Relaxed structures from a DFT study of RhF6 adsorbed on Si-terminated MnP-type RhSi(011) (axes b < a < c) precovered with 7.6 CH3 per nm²

They can include metastable forms and reference structures, such as a clean host or a free molecule. Learned potentials proposed many of the starting structures, and made any amorphous part.

A slab (C12F6H36Rh49Si48, net moment 0.2 μB), relaxed in rev-vdW-DF2 with the first 48 atoms held:
151
Lattice="13.2151 0 0 -5.5688 11.9845 0 0 0 25" pbc="T T F"
Si 12.645 1.027 6
Si 5.431 1.414 6
Si 7.949 4.023 6
Si 0.735 4.41 6
Si 3.253 7.019 6
Si 9.255 7.406 6
Si -1.443 10.016 6
Si 4.559 10.403 6
Rh 10.353 0.718 6.726
Rh 1.421 2.201 6.726
Rh 5.657 3.714 6.726
Rh 9.94 5.197 6.726
Rh 0.961 6.71 6.726
Rh 5.244 8.194 6.726
Rh -3.735 9.707 6.726
Rh 0.548 11.19 6.726
Rh 3.475 0.243 6.992
Rh 7.711 1.756 6.992
Rh -1.221 3.239 6.992
Rh 3.015 4.752 6.992
Rh 7.298 6.235 6.992
Rh -1.681 7.748 6.992
Rh 2.602 9.231 6.992
Rh 6.838 10.744 6.992
Si 3.701 2.543 7.718
Si 9.702 2.93 7.718
Si -0.995 5.539 7.718
Si 5.006 5.926 7.718
Si 7.524 8.535 7.718
Si 0.31 8.922 7.718
Si 2.828 11.531 7.718
Si -4.386 11.918 7.718
Si 0.161 2.173 8.795
Si 6.162 2.559 8.795
Si 8.68 5.169 8.795
Si 1.466 5.556 8.795
Si 3.984 8.165 8.795
Si -3.23 8.552 8.795
Si -0.712 11.161 8.795
Si 5.289 11.548 8.795
Rh 6.848 0.35 9.521
Rh 11.084 1.863 9.521
Rh 2.152 3.346 9.521
Rh 6.388 4.859 9.521
Rh -2.544 6.343 9.521
Rh 1.692 7.856 9.521
Rh 5.975 9.339 9.521
Rh -3.004 10.852 9.521
Rh 8.428 2.915 9.712
Rh 3.739 5.928 9.706
Rh -0.963 8.907 9.738
Rh 4.258 1.436 9.769
Rh -0.468 4.383 9.758
Rh 8.04 7.381 9.769
Rh 3.353 10.374 9.754
Rh 7.566 11.907 9.766
Si 9.103 0.711 10.481
Si 1.959 1.065 10.491
Si 4.422 3.746 10.451
Si 10.439 4.058 10.475
Si -0.279 6.705 10.452
Si 5.763 7.062 10.494
Si 8.24 9.702 10.503
Si 1.076 10.061 10.462
Si 11.614 0.773 11.635
Si 0.989 3.373 11.644
Si 6.921 3.755 11.649
Si 9.44 6.399 11.611
Si 2.284 6.759 11.615
Si 5.653 0.383 11.707
Si 4.809 9.388 11.653
Si -2.46 9.839 11.668
Rh 3.028 4.55 12.146
Rh 3.315 0.162 12.216
Rh 7.696 1.552 12.192
Rh -1.342 3.041 12.283
Rh 7.184 6.016 12.338
Rh -1.806 7.584 12.283
Rh 2.498 9.047 12.316
Rh 0.678 1.134 12.435
Rh 0.3 5.572 12.389
Rh 4.553 7.126 12.442
Rh -0.175 10.09 12.393
Rh 6.754 10.583 12.36
Rh 4.108 11.574 12.435
Rh 5.005 2.528 12.482
Rh 9.229 4.128 12.469
Rh 8.816 8.598 12.457
Si 0.468 7.904 13.12
Si -1.937 5.253 13.153
Si 9.835 1.923 13.315
Si 5.105 4.92 13.328
Si 6.58 8.25 13.342
Si -4.148 10.96 13.309
Si 1.834 11.245 13.303
Si 2.742 2.275 13.35
C -0.562 2.546 14.232
H -0.062 1.544 14.333
H 8.52 4.353 14.34
C 7.972 5.342 14.268
C -2.562 8.068 14.266
C 3.166 8.505 14.314
C 6.061 11.105 14.344
F 1.201 5.052 14.435
H 3.498 7.447 14.412
H -3.683 8.115 14.369
H 11.799 0.18 14.537
C 5.705 2.154 14.49
H 0.163 3.31 14.507
H 4.985 10.895 14.521
H -2.165 9.043 14.561
H 3.983 9.167 14.605
H 5.497 1.096 14.668
H 6.77 2.365 14.653
H 8.639 6.102 14.686
F -1.856 5.236 14.835
F 0.378 7.801 14.8
H 11.863 2.527 14.984
H 7.138 5.171 14.957
H -2.257 7.324 15.009
H 2.35 8.597 15.035
H 6.619 10.525 15.081
C 9.678 1.936 15.216
C 2.576 2.339 15.238
H 5.104 2.761 15.165
C 4.788 5.185 15.191
C 6.598 8.193 15.247
C -3.904 10.955 15.196
C 1.727 11.24 15.203
H 3.699 5.108 15.338
H 8.609 1.825 15.449
H -2.846 11.161 15.419
H 5.07 6.207 15.467
H 7.047 0.237 15.62
H 1.557 2.129 15.581
H 2.846 3.324 15.638
H 6.811 7.168 15.572
H 7.399 8.828 15.65
H 0.981 10.51 15.552
H 2.707 10.944 15.608
H -4.5 11.761 15.649
H 10.208 1.108 15.709
H 3.249 1.581 15.666
H 10.028 2.884 15.651
H 5.651 8.506 15.707
H -4.173 10.007 15.678
H 5.286 4.501 15.89
Rh 0.061 5.912 15.871
F 1.679 6.404 16.708
F -0.107 4.261 16.767
F -1.092 6.834 17.072

A slab (C12F6H36Rh49Si48), relaxed in rev-vdW-DF2 with the first 48 atoms held:
151
Lattice="13.2151 0 0 -5.5688 11.9845 0 0 0 25" pbc="T T F"
Si 12.645 1.027 6
Si 5.431 1.414 6
Si 7.949 4.023 6
Si 0.735 4.41 6
Si 3.253 7.019 6
Si 9.255 7.406 6
Si -1.443 10.016 6
Si 4.559 10.403 6
Rh 10.353 0.718 6.726
Rh 1.421 2.201 6.726
Rh 5.657 3.714 6.726
Rh 9.94 5.197 6.726
Rh 0.961 6.71 6.726
Rh 5.244 8.194 6.726
Rh -3.735 9.707 6.726
Rh 0.548 11.19 6.726
Rh 3.475 0.243 6.992
Rh 7.711 1.756 6.992
Rh -1.221 3.239 6.992
Rh 3.015 4.752 6.992
Rh 7.298 6.235 6.992
Rh -1.681 7.748 6.992
Rh 2.602 9.231 6.992
Rh 6.838 10.744 6.992
Si 3.701 2.543 7.718
Si 9.702 2.93 7.718
Si -0.995 5.539 7.718
Si 5.006 5.926 7.718
Si 7.524 8.535 7.718
Si 0.31 8.922 7.718
Si 2.828 11.531 7.718
Si -4.386 11.918 7.718
Si 0.161 2.173 8.795
Si 6.162 2.559 8.795
Si 8.68 5.169 8.795
Si 1.466 5.556 8.795
Si 3.984 8.165 8.795
Si -3.23 8.552 8.795
Si -0.712 11.161 8.795
Si 5.289 11.548 8.795
Rh 6.848 0.35 9.521
Rh 11.084 1.863 9.521
Rh 2.152 3.346 9.521
Rh 6.388 4.859 9.521
Rh -2.544 6.343 9.521
Rh 1.692 7.856 9.521
Rh 5.975 9.339 9.521
Rh -3.004 10.852 9.521
Rh 4.24 1.402 9.716
Rh -0.96 8.916 9.734
Rh 8.431 2.927 9.754
Rh -0.46 4.381 9.765
Rh 3.762 5.949 9.752
Rh 8.044 7.391 9.764
Rh 3.383 10.412 9.82
Rh 7.578 11.942 9.754
Si 9.095 0.755 10.505
Si 1.964 1.088 10.452
Si 4.413 3.714 10.486
Si 10.463 4.048 10.483
Si -0.296 6.719 10.457
Si 5.778 7.086 10.491
Si 8.22 9.726 10.497
Si 1.096 10.046 10.491
Si 0.975 3.371 11.649
Si 6.903 3.813 11.641
Si 9.428 6.415 11.609
Si 2.248 6.759 11.621
Si 5.612 0.383 11.669
Si 11.57 0.752 11.671
Si 4.799 9.391 11.713
Si -2.492 9.847 11.672
Rh 3.274 0.189 12.176
Rh 2.992 4.535 12.187
Rh 6.824 10.547 12.242
Rh 7.583 1.597 12.309
Rh -1.387 3.093 12.291
Rh 7.168 6.086 12.345
Rh -1.809 7.598 12.293
Rh 2.446 9.072 12.331
Rh 4.991 2.604 12.442
Rh 9.202 4.141 12.424
Rh 0.276 5.561 12.378
Rh 8.815 8.602 12.431
Rh -0.213 10.09 12.377
Rh 0.591 1.143 12.454
Rh 4.443 7.102 12.485
Rh 4.064 11.514 12.514
Si -1.978 5.292 13.133
Si 0.425 7.893 13.12
Si 9.786 1.93 13.326
Si 2.739 2.263 13.329
Si 6.561 8.287 13.326
Si -4.205 10.98 13.326
Si 1.762 11.242 13.33
Si 5.104 4.948 13.355
C -0.253 2.02 14.221
H -1.055 2.82 14.234
C 6.763 2.087 14.267
C 8.007 5.582 14.296
C 3.449 7.816 14.286
C -2.458 8.141 14.299
H 2.762 8.703 14.349
H 5.658 1.955 14.389
H 8.445 4.558 14.402
F 1.093 4.84 14.366
H -3.567 8.182 14.414
H -2.071 9.137 14.541
H 7.03 3.106 14.555
H 8.788 6.291 14.581
C 4.682 11.162 14.564
H 12.503 1.162 14.72
H 2.875 6.968 14.675
H 5.739 11.408 14.727
H 0.512 2.508 14.823
F -1.905 5.27 14.817
F 0.482 7.732 14.796
H 4.531 10.097 14.75
H 7.188 1.395 14.995
H 7.205 5.615 15.039
H 4.267 8.094 14.952
H -2.105 7.427 15.05
C 9.906 2.177 15.215
C 2.784 2.325 15.224
C 4.942 4.923 15.245
C 6.665 8.41 15.224
C -3.999 10.933 15.215
C 1.35 11.1 15.184
H 4.062 11.741 15.25
H 10.069 3.244 15.426
H 0.341 11.497 15.377
H 3.833 2.256 15.549
H 3.863 4.904 15.466
H 7.689 8.132 15.519
H 1.339 10.035 15.46
H -2.973 11.209 15.501
H 2.361 3.262 15.615
H 6.486 9.438 15.567
H -4.223 9.948 15.642
H 2.235 1.484 15.663
H 10.731 1.629 15.685
H 8.976 1.868 15.71
H 5.413 4.056 15.727
H 5.344 5.837 15.703
H -4.688 11.665 15.666
Rh 0.056 5.792 15.815
H 5.981 7.742 15.763
H 2.056 11.611 15.855
F -0.207 4.111 16.637
F 1.729 6.131 16.625
F -1.004 6.768 17.061

A slab (C12F6H36Rh49Si48), relaxed in rev-vdW-DF2 with the first 48 atoms held:
151
Lattice="13.2151 0 0 -5.5688 11.9845 0 0 0 25" pbc="T T F"
Si 12.645 1.027 6
Si 5.431 1.414 6
Si 7.949 4.023 6
Si 0.735 4.41 6
Si 3.253 7.019 6
Si 9.255 7.406 6
Si -1.443 10.016 6
Si 4.559 10.403 6
Rh 10.353 0.718 6.726
Rh 1.421 2.201 6.726
Rh 5.657 3.714 6.726
Rh 9.94 5.197 6.726
Rh 0.961 6.71 6.726
Rh 5.244 8.194 6.726
Rh -3.735 9.707 6.726
Rh 0.548 11.19 6.726
Rh 3.475 0.243 6.992
Rh 7.711 1.756 6.992
Rh -1.221 3.239 6.992
Rh 3.015 4.752 6.992
Rh 7.298 6.235 6.992
Rh -1.681 7.748 6.992
Rh 2.602 9.231 6.992
Rh 6.838 10.744 6.992
Si 3.701 2.543 7.718
Si 9.702 2.93 7.718
Si -0.995 5.539 7.718
Si 5.006 5.926 7.718
Si 7.524 8.535 7.718
Si 0.31 8.922 7.718
Si 2.828 11.531 7.718
Si -4.386 11.918 7.718
Si 0.161 2.173 8.795
Si 6.162 2.559 8.795
Si 8.68 5.169 8.795
Si 1.466 5.556 8.795
Si 3.984 8.165 8.795
Si -3.23 8.552 8.795
Si -0.712 11.161 8.795
Si 5.289 11.548 8.795
Rh 6.848 0.35 9.521
Rh 11.084 1.863 9.521
Rh 2.152 3.346 9.521
Rh 6.388 4.859 9.521
Rh -2.544 6.343 9.521
Rh 1.692 7.856 9.521
Rh 5.975 9.339 9.521
Rh -3.004 10.852 9.521
Rh 3.762 5.947 9.741
Rh 3.35 10.367 9.742
Rh 7.563 11.919 9.707
Rh 4.22 1.393 9.77
Rh 8.429 2.917 9.758
Rh -0.467 4.388 9.762
Rh 8.045 7.382 9.765
Rh -0.957 8.916 9.75
Si 9.103 0.721 10.477
Si 1.934 1.067 10.499
Si 4.413 3.716 10.479
Si 10.45 4.056 10.48
Si -0.294 6.711 10.454
Si 5.778 7.087 10.491
Si 8.231 9.715 10.465
Si 1.075 10.059 10.486
Si 5.65 0.419 11.635
Si 0.984 3.384 11.647
Si 6.929 3.822 11.644
Si 9.435 6.391 11.615
Si 2.245 6.761 11.611
Si -2.484 9.824 11.638
Si 11.624 0.778 11.676
Si 4.8 9.402 11.685
Rh 3.003 4.556 12.174
Rh 6.814 10.563 12.168
Rh 7.599 1.608 12.331
Rh -1.324 3.056 12.294
Rh -1.822 7.594 12.292
Rh 2.457 9.104 12.267
Rh 3.371 0.091 12.355
Rh 0.702 1.133 12.443
Rh 0.284 5.585 12.396
Rh 7.176 6.083 12.357
Rh 8.808 8.604 12.43
Rh -0.185 10.134 12.425
Rh 4.087 11.583 12.399
Rh 5 2.62 12.451
Rh 9.236 4.122 12.464
Rh 4.434 7.114 12.47
Si 0.408 7.929 13.103
Si -1.952 5.26 13.167
Si 9.887 1.881 13.319
Si 2.732 2.315 13.317
Si 6.542 8.328 13.309
Si -4.281 10.944 13.318
Si 1.852 11.263 13.301
Si 5.105 4.972 13.354
C 6.788 2.156 14.267
C -0.568 2.617 14.278
C 7.994 5.585 14.318
C 3.475 7.915 14.251
C -2.603 8.099 14.265
H 2.717 8.745 14.27
C -1.421 11.603 14.325
H 5.67 2.192 14.379
H 8.516 4.595 14.415
F 1.18 5.119 14.447
H -3.721 8.154 14.358
H -0.961 10.592 14.445
H -0.344 1.539 14.453
H 0.31 3.23 14.468
H 4.911 0.348 14.601
H 7.165 3.133 14.576
H 8.719 6.34 14.63
H -2.215 9.073 14.568
H 2.954 7.057 14.692
F -1.869 5.291 14.847
F 0.448 7.853 14.787
H 4.267 8.305 14.89
H 7.097 1.408 14.998
H -1.321 2.899 15.014
H -2.306 7.357 15.011
H 7.185 5.538 15.05
H -2.23 11.64 15.057
C 9.924 1.673 15.207
C 2.626 2.451 15.205
C 4.919 4.936 15.243
C 6.538 8.45 15.207
C -4.446 10.938 15.214
C 1.839 11.001 15.197
H 3.837 4.948 15.445
H 1.429 10.004 15.416
H 7.695 10.857 15.426
H 10.764 1.035 15.518
H 8.998 1.193 15.539
H 2.33 3.466 15.499
H 6.047 9.376 15.542
H 1.881 1.763 15.625
H 7.575 8.472 15.571
H 2.874 11.029 15.574
H 3.605 2.221 15.652
H 10.019 2.638 15.73
H 5.352 4.046 15.721
H 5.339 5.828 15.725
H 6.033 7.601 15.684
H -3.928 10.107 15.713
H -4.094 11.878 15.658
H 1.243 11.72 15.773
Rh 0.047 5.986 15.882
F 1.672 6.454 16.721
F -0.149 4.346 16.792
F -1.097 6.934 17.073

A slab (C12F6H36Rh49Si48, net moment 0.2 μB), relaxed in rev-vdW-DF2 with the first 48 atoms held:
151
Lattice="13.2151 0 0 -5.5688 11.9845 0 0 0 25" pbc="T T F"
Si 12.645 1.027 6
Si 5.431 1.414 6
Si 7.949 4.023 6
Si 0.735 4.41 6
Si 3.253 7.019 6
Si 9.255 7.406 6
Si -1.443 10.016 6
Si 4.559 10.403 6
Rh 10.353 0.718 6.726
Rh 1.421 2.201 6.726
Rh 5.657 3.714 6.726
Rh 9.94 5.197 6.726
Rh 0.961 6.71 6.726
Rh 5.244 8.194 6.726
Rh -3.735 9.707 6.726
Rh 0.548 11.19 6.726
Rh 3.475 0.243 6.992
Rh 7.711 1.756 6.992
Rh -1.221 3.239 6.992
Rh 3.015 4.752 6.992
Rh 7.298 6.235 6.992
Rh -1.681 7.748 6.992
Rh 2.602 9.231 6.992
Rh 6.838 10.744 6.992
Si 3.701 2.543 7.718
Si 9.702 2.93 7.718
Si -0.995 5.539 7.718
Si 5.006 5.926 7.718
Si 7.524 8.535 7.718
Si 0.31 8.922 7.718
Si 2.828 11.531 7.718
Si -4.386 11.918 7.718
Si 0.161 2.173 8.795
Si 6.162 2.559 8.795
Si 8.68 5.169 8.795
Si 1.466 5.556 8.795
Si 3.984 8.165 8.795
Si -3.23 8.552 8.795
Si -0.712 11.161 8.795
Si 5.289 11.548 8.795
Rh 6.848 0.35 9.521
Rh 11.084 1.863 9.521
Rh 2.152 3.346 9.521
Rh 6.388 4.859 9.521
Rh -2.544 6.343 9.521
Rh 1.692 7.856 9.521
Rh 5.975 9.339 9.521
Rh -3.004 10.852 9.521
Rh -0.448 4.395 9.714
Rh 3.761 5.951 9.746
Rh 7.555 11.909 9.707
Rh 4.224 1.388 9.754
Rh 8.428 2.927 9.771
Rh 8.044 7.383 9.756
Rh -0.951 8.92 9.759
Rh 3.378 10.409 9.809
Si 10.463 4.064 10.444
Si 9.107 0.756 10.507
Si 1.944 1.068 10.474
Si 4.409 3.713 10.475
Si -0.29 6.714 10.454
Si 5.782 7.08 10.487
Si 8.23 9.712 10.473
Si 1.091 10.05 10.519
Si 9.442 6.399 11.606
Si 2.238 6.77 11.622
Si -2.47 9.811 11.639
Si 5.68 0.412 11.658
Si 11.614 0.789 11.685
Si 0.949 3.37 11.671
Si 6.9 3.779 11.665
Si 4.783 9.36 11.697
Rh -1.392 3.132 12.136
Rh 2.986 4.542 12.166
Rh 6.81 10.541 12.183
Rh 3.366 0.091 12.327
Rh 7.172 6.065 12.32
Rh -1.814 7.587 12.307
Rh 2.446 9.087 12.329
Rh 0.674 1.104 12.39
Rh 7.639 1.595 12.388
Rh 4.964 2.594 12.431
Rh 9.205 4.138 12.421
Rh 0.279 5.577 12.379
Rh 8.812 8.6 12.425
Rh -0.184 10.124 12.444
Rh 4.434 7.08 12.485
Rh 4.121 11.503 12.481
Si -1.947 5.236 13.143
Si 0.421 7.902 13.143
Si 9.964 1.959 13.309
Si 2.652 2.305 13.306
Si 6.561 8.243 13.307
Si -4.265 10.936 13.294
Si 5.098 4.913 13.354
Si 1.86 11.26 13.37
C 8.052 5.518 14.252
C 3.492 7.762 14.314
C -2.545 8.081 14.298
H 2.839 8.675 14.35
C -1.467 11.625 14.303
C 7.052 2.085 14.413
H 8.617 4.549 14.353
F 1.068 4.867 14.372
H -3.658 8.121 14.392
H -0.951 10.641 14.423
C 4.864 11.132 14.475
H 4.82 0.41 14.589
H 5.979 1.901 14.602
H 7.248 3.14 14.609
H 8.74 6.296 14.591
H -2.168 9.064 14.586
H 5.944 11.3 14.579
H 2.876 6.935 14.681
H 4.624 10.092 14.702
F -1.894 5.25 14.826
F 0.476 7.732 14.819
H 7.242 5.407 14.976
H -2.219 7.347 15.04
H 4.302 7.997 15.008
H -2.284 11.613 15.024
H 7.619 1.48 15.124
C 10.325 2.136 15.164
C 2.404 2.424 15.178
C 4.944 4.82 15.244
C 6.647 8.286 15.209
C -4.436 10.945 15.19
H 4.343 11.79 15.168
C 1.651 11.061 15.257
H 11.33 1.744 15.383
H 1.377 2.135 15.45
H 10.348 3.204 15.416
H 7.731 10.724 15.429
H 2.525 3.458 15.516
H 3.88 4.996 15.471
H 7.704 8.262 15.513
H 1.464 9.999 15.478
H 5.224 3.836 15.644
H 6.154 7.409 15.649
H 6.197 9.185 15.648
H -4.201 11.933 15.609
H 3.119 1.78 15.712
H -3.814 10.191 15.693
H 0.808 11.632 15.661
H 9.604 1.641 15.829
H 5.513 5.587 15.786
Rh 0.042 5.784 15.836
H 2.554 11.362 15.806
F -0.225 4.105 16.65
F 1.71 6.127 16.654
F -1.018 6.751 17.088

A slab (C12F6H36Rh49Si48, net moment 0.1 μB), relaxed in rev-vdW-DF2 with the first 48 atoms held:
151
Lattice="13.2151 0 0 -5.5688 11.9845 0 0 0 25" pbc="T T F"
Si 12.645 1.027 6
Si 5.431 1.414 6
Si 7.949 4.023 6
Si 0.735 4.41 6
Si 3.253 7.019 6
Si 9.255 7.406 6
Si -1.443 10.016 6
Si 4.559 10.403 6
Rh 10.353 0.718 6.726
Rh 1.421 2.201 6.726
Rh 5.657 3.714 6.726
Rh 9.94 5.197 6.726
Rh 0.961 6.71 6.726
Rh 5.244 8.194 6.726
Rh -3.735 9.707 6.726
Rh 0.548 11.19 6.726
Rh 3.475 0.243 6.992
Rh 7.711 1.756 6.992
Rh -1.221 3.239 6.992
Rh 3.015 4.752 6.992
Rh 7.298 6.235 6.992
Rh -1.681 7.748 6.992
Rh 2.602 9.231 6.992
Rh 6.838 10.744 6.992
Si 3.701 2.543 7.718
Si 9.702 2.93 7.718
Si -0.995 5.539 7.718
Si 5.006 5.926 7.718
Si 7.524 8.535 7.718
Si 0.31 8.922 7.718
Si 2.828 11.531 7.718
Si -4.386 11.918 7.718
Si 0.161 2.173 8.795
Si 6.162 2.559 8.795
Si 8.68 5.169 8.795
Si 1.466 5.556 8.795
Si 3.984 8.165 8.795
Si -3.23 8.552 8.795
Si -0.712 11.161 8.795
Si 5.289 11.548 8.795
Rh 6.848 0.35 9.521
Rh 11.084 1.863 9.521
Rh 2.152 3.346 9.521
Rh 6.388 4.859 9.521
Rh -2.544 6.343 9.521
Rh 1.692 7.856 9.521
Rh 5.975 9.339 9.521
Rh -3.004 10.852 9.521
Rh 4.226 1.39 9.744
Rh 8.046 7.387 9.739
Rh 8.456 2.974 9.76
Rh -0.454 4.388 9.76
Rh 3.766 5.965 9.755
Rh -0.949 8.926 9.764
Rh 3.375 10.408 9.816
Rh 7.578 11.941 9.753
Si 9.09 0.764 10.474
Si 1.954 1.09 10.476
Si 4.398 3.73 10.466
Si 10.484 4.069 10.468
Si -0.292 6.724 10.463
Si 5.781 7.078 10.5
Si 8.222 9.717 10.492
Si 1.091 10.05 10.54
Si 0.963 3.39 11.645
Si 9.416 6.41 11.604
Si 2.231 6.794 11.637
Si -2.488 9.81 11.648
Si 5.662 0.405 11.671
Si 11.573 0.765 11.666
Si 6.887 3.78 11.698
Si 4.761 9.369 11.704
Rh 7.683 1.562 12.191
Rh 2.982 4.553 12.18
Rh 7.104 6.146 12.244
Rh 6.799 10.533 12.212
Rh 3.33 0.113 12.307
Rh -1.397 3.104 12.258
Rh -1.825 7.577 12.319
Rh 4.959 2.582 12.387
Rh 0.273 5.581 12.387
Rh 8.808 8.603 12.442
Rh 2.422 9.119 12.38
Rh -0.221 10.127 12.446
Rh 0.594 1.143 12.457
Rh 9.121 4.147 12.455
Rh 4.412 7.095 12.513
Rh 4.11 11.517 12.486
Si -1.991 5.266 13.131
Si 0.41 7.92 13.161
Si 9.744 1.94 13.35
Si 2.698 2.312 13.3
Si 5.102 4.892 13.328
Si 6.541 8.271 13.306
Si -4.274 10.96 13.32
Si 1.826 11.347 13.359
C -0.29 2.038 14.228
H -1.122 2.795 14.262
C 8.389 4.961 14.342
H 7.687 5.822 14.338
C 3.479 7.762 14.35
C -2.582 8.022 14.313
C -1.466 11.713 14.294
F 1.096 4.888 14.377
H 9.526 7.927 14.417
H 2.815 8.669 14.404
H -1.06 10.686 14.445
H 4.906 0.438 14.514
C 4.857 11.086 14.472
H -2.293 9.039 14.585
H 5.937 11.242 14.596
H 12.506 1.151 14.714
H 2.873 6.925 14.713
H 4.616 10.042 14.684
H 0.472 2.54 14.822
H 7.851 4.107 14.764
F -1.827 5.215 14.814
F 0.462 7.745 14.836
H 9.226 5.267 14.977
H 4.294 7.993 15.039
H -2.26 11.83 15.033
H -2.165 7.338 15.059
C 9.848 2.124 15.241
C 2.784 2.463 15.186
C 5.243 4.751 15.214
C 6.663 8.248 15.211
C -4.384 10.903 15.218
H 4.325 11.733 15.169
C 1.608 11.358 15.251
H 3.833 2.342 15.494
H 10.07 3.17 15.49
H 2.436 3.455 15.501
H 5.545 3.738 15.518
H 7.723 8.17 15.497
H 7.801 10.624 15.476
H 6.933 0.378 15.628
H 4.247 4.959 15.638
H 5.96 5.458 15.648
H 6.134 7.384 15.633
H 0.818 10.662 15.566
H 10.602 1.505 15.738
H 2.189 1.707 15.714
H 8.86 1.87 15.658
H 6.257 9.153 15.68
H -3.712 10.172 15.689
H 2.54 11.03 15.732
H -4.195 11.891 15.659
Rh 0.066 5.799 15.847
F -0.167 4.113 16.666
F 1.722 6.164 16.678
F -1.02 6.741 17.098

A slab (C12H36Rh48Si48), relaxed in rev-vdW-DF2 with the first 48 atoms held:
144
Lattice="13.2151 0 0 -5.5688 11.9845 0 0 0 25" pbc="T T F"
Si 12.645 1.027 6
Si 5.431 1.414 6
Si 7.949 4.023 6
Si 0.735 4.41 6
Si 3.253 7.019 6
Si 9.255 7.406 6
Si -1.443 10.016 6
Si 4.559 10.403 6
Rh 10.353 0.718 6.726
Rh 1.421 2.201 6.726
Rh 5.657 3.714 6.726
Rh 9.94 5.197 6.726
Rh 0.961 6.71 6.726
Rh 5.244 8.194 6.726
Rh -3.735 9.707 6.726
Rh 0.548 11.19 6.726
Rh 3.475 0.243 6.992
Rh 7.711 1.756 6.992
Rh -1.221 3.239 6.992
Rh 3.015 4.752 6.992
Rh 7.298 6.235 6.992
Rh -1.681 7.748 6.992
Rh 2.602 9.231 6.992
Rh 6.838 10.744 6.992
Si 3.701 2.543 7.718
Si 9.702 2.93 7.718
Si -0.995 5.539 7.718
Si 5.006 5.926 7.718
Si 7.524 8.535 7.718
Si 0.31 8.922 7.718
Si 2.828 11.531 7.718
Si -4.386 11.918 7.718
Si 0.161 2.173 8.795
Si 6.162 2.559 8.795
Si 8.68 5.169 8.795
Si 1.466 5.556 8.795
Si 3.984 8.165 8.795
Si -3.23 8.552 8.795
Si -0.712 11.161 8.795
Si 5.289 11.548 8.795
Rh 6.848 0.35 9.521
Rh 11.084 1.863 9.521
Rh 2.152 3.346 9.521
Rh 6.388 4.859 9.521
Rh -2.544 6.343 9.521
Rh 1.692 7.856 9.521
Rh 5.975 9.339 9.521
Rh -3.004 10.852 9.521
Rh 8.425 2.912 9.709
Rh 3.741 5.92 9.698
Rh 4.261 1.436 9.772
Rh -0.478 4.38 9.772
Rh 8.03 7.381 9.754
Rh -0.963 8.909 9.756
Rh 3.354 10.375 9.758
Rh 7.562 11.904 9.751
Si 4.425 3.741 10.45
Si 10.432 4.029 10.442
Si -0.289 6.706 10.411
Si 9.109 0.714 10.474
Si 1.962 1.074 10.476
Si 5.758 7.065 10.477
Si 8.236 9.711 10.497
Si 1.074 10.081 10.467
Si 9.382 6.461 11.58
Si 2.324 6.734 11.592
Si 5.652 0.391 11.705
Si 11.625 0.806 11.665
Si 0.979 3.385 11.704
Si 6.899 3.75 11.653
Si 4.821 9.393 11.668
Si -2.462 9.85 11.697
Rh 3.002 4.545 12.135
Rh 3.316 0.164 12.213
Rh 7.697 1.555 12.183
Rh 7.171 6.021 12.345
Rh 2.508 9.067 12.293
Rh 0.688 1.109 12.398
Rh -1.332 3.078 12.384
Rh 9.214 4.109 12.438
Rh 0.288 5.636 12.408
Rh 4.554 7.113 12.422
Rh -1.816 7.611 12.369
Rh -0.168 10.104 12.42
Rh 6.761 10.603 12.365
Rh 4.11 11.579 12.426
Rh 4.982 2.526 12.505
Rh 8.786 8.619 12.451
Si -2.002 5.303 12.782
Si 0.523 7.92 12.886
Si 9.829 1.911 13.315
Si 2.692 2.292 13.326
Si 5.076 4.902 13.324
Si 6.541 8.266 13.325
Si -4.134 10.944 13.299
Si 1.846 11.28 13.286
C 7.951 5.42 14.288
H 8.4 4.392 14.359
H 3.225 7.38 14.416
C -2.426 7.83 14.441
C 2.838 8.413 14.355
C 6.164 11.165 14.363
H 11.92 0.247 14.514
C 5.624 2.163 14.535
C -0.758 3.107 14.471
H 0.178 3.666 14.571
H 8.699 6.138 14.635
H -3.52 7.929 14.566
H 5.093 10.969 14.576
H 5.41 1.103 14.697
H 6.689 2.368 14.707
H -1.953 8.745 14.813
H 3.566 9.105 14.79
H -0.614 2.09 14.857
H 7.133 5.379 15.01
H -2.096 6.972 15.044
H 1.93 8.437 14.983
H -1.533 3.602 15.066
H 6.751 10.598 15.089
C 9.712 1.892 15.22
C 2.391 2.329 15.209
H 5.02 2.765 15.213
C 4.806 5.111 15.209
C 6.47 8.236 15.231
C -3.841 10.878 15.184
C 1.696 11.254 15.189
H 3.812 4.694 15.423
H 4.77 6.182 15.444
H -2.772 11.064 15.372
H 8.734 1.473 15.489
H 1.431 1.86 15.452
H 0.945 10.517 15.511
H 6.983 0.247 15.597
H 9.772 2.913 15.626
H 2.377 3.35 15.614
H 6.518 7.201 15.583
H 5.548 8.69 15.622
H -4.112 9.913 15.632
H 2.666 10.97 15.627
H 10.488 1.284 15.706
H 3.183 1.758 15.716
H 7.325 8.772 15.668
H -4.413 11.67 15.688
H 5.53 4.633 15.882
